First-principles data

crystal & space group & case & lab value & method & remark & result \\
\hline
AgRu & P4/mmm, No. 123 & - & - & WC & doubtful & largest on-site spin moment 0.000 μB \\
LaLu$_5$Ru$_4$Ni$_2$ & I4/mmm, No. 139 & - & - & PET-OMat-S (machine-learned potential) & - & lowest zone-center optical phonon frequency (negative if imaginary) 49.29 1/cm \\
UHg$_2$ & P6/mmm, No. 191 & - & formation enthalpy = -3.9 kcal/mol & PET-OMat-S (machine-learned potential) & - & ΔH$_f$ 0.1 eV atom⁻¹ \\
Y2Mn3CoPb4 & P-4m2 & - & - & r2SCAN meta-GGA & not the ground state & volumetric mass density 8.754 g/cm^3; mean distance to the closest neighbouring atom 2.856 angstrom; ⟨d⟩ from the Pb site to its 5 NNs 2.769 angstrom \\
AuAlSnSe4 & C2 & I-4 order & - & B1WC & - & calculated energy band gap 1.3 eV \\
VCuAl & P4/nmm, No. 129 & (100) biaxial strain, ε = -0.5% & - & r2SCAN meta-GGA & - & electronic density of states near the Fermi level (within about 0.2 eV) 0.500 states/eV per atom; E$_{strained}$ − E$_{unstrained}$ 0.527 meV/atom; direction-averaged in-plane stress σ$_{ip}$ (positive for tension) -1.101 GPa \\
MgMnCoPt & F-43m & - & - & MACE-MPA-0 (machine-learned potential) & - & ΔH$_f$ -0.3 eV atom⁻¹ \\
Fr4NaAg3S4 & C2/m & at 1 GPa & - & r2SCAN meta-GGA & - & calculated energy band gap 2.1 eV \\
ScBiO$_3$ & Cc, No. 9 & ε_[001] = +0.75%, uniaxial & - & GGA-PBEsol & - & lattice parameter a 9.820 angstrom; b-axis length 5.772 angstrom; c lattice constant 10.10 angstrom; volumetric mass density 7.400 g/cm^3; mean distance to the closest neighbouring atom 2.110 angstrom; shortest Bi–neighbor distance in the first coordination shell 2.197 angstrom \\
Na2Nb2Se3Te & P3m1 & - & - & r2SCAN meta-GGA & - & c$_{13}$ 32.10 GPa; c$_{33}$ 110.3 GPa; c$_{44}$ 35.90 GPa; ν$_{VRH}$ 0.234; longitudinal acoustic velocity (polycrystalline average) 4.540 km/s; transverse acoustic velocity v$_T$ in polycrystalline form 2.677 km/s \\
ScHfN & P-6m2 & at 5 GPa & - & r2SCAN meta-GGA & - & electronic density of states near the Fermi level (within about 0.2 eV) 0.342 states/eV per atom \\
MoRuCu & I4mm, No. 107 & - & - & AM05 & - & electronic density of states near the Fermi level (within about 0.2 eV) 0.887 states/eV per atom; Fermi velocity averaged over the Fermi surface 2.560 10⁵ m/s \\